With LDA, we obtain for Cu2TlS2 (space group I4/mmm) a density of states within about 0.2 eV of the Fermi energy of 0.505 states/eV per atom. Calculations on intermetallic NiAg$_{3}$ (space group P4/mmm) (-1.5% strain applied along the [110] axis) with revPBE yield an average electron speed at the Fermi level of 5.427 10⁵ m/s. Calculations on a sheet of Mo2S3Se (-1% biaxial strain in its plane) with GFN1-xTB (tight binding) yield a calculated minimum direct band gap of 1.518 eV. Calculations on boron monoarsenide (space group P-6m2) with GFN1-xTB (tight binding) yield an elastic stiffness c33 of 24.73 GPa and an elastic stiffness c44 of 1.74 GPa. Calculations on CrNbCSi (space group R3m) with PBE yield a density of states within about 0.2 eV of the Fermi energy of 0.867 states/eV per atom, an average electron speed at the Fermi level of 2.682 10⁵ m/s, a spin polarization near the Fermi level of -15.60 % and a largest atomic spin magnetic moment of 0.500 Bohr magnetons. Calculations on Hg3S2Se (space group Cm) with Stillinger-Weber (force field) yield an incompressibility of 62 GPa. Calculations on c-boron monophosphide (-2.4% biaxial strain parallel to (110)) with GFN1-xTB (tight binding) yield an E(ε) − E(0) of 17.82 meV atom⁻¹ and a mean biaxial stress (tension positive) of -10.29 GPa. Calculations on C15 Laves phase BaPt$_{2}$ with r2SCAN yield an isotropic Poisson ratio (VRH) of 0.338, a polycrystalline P-wave velocity of 3.517 km s⁻¹, a polycrystalline transverse sound velocity of 1.740 km s⁻¹ and a θ$_{D}$^el of 209.0 K.